Computed values

Task: estimate the r2SCAN+U result for Br₆K₂NiV (P2₁/c).
Answer: ΔH_f -1.31 eV/atom

Q: What does r²SCAN give for RhPt8B (R3m)?
A: The max. atomic moment is 0.25 μ_B, the net magnetization is 0.12 T, the abs(P(E_F)) is 15 % and the energy gain of the FM state over the most stable alternative spin configuration is 1 meV per magnetic atom.

Q: What does r²SCAN give for Al₄IrRh₃ (Im3̄m)?
A: The atomic volume is 13.3 Å³/atom.

Q: What does r2SCAN+rVV10 give for As₂Au₃Cs₃ (Cmce)?
A: The calculated bandgap energy is 1.42 eV.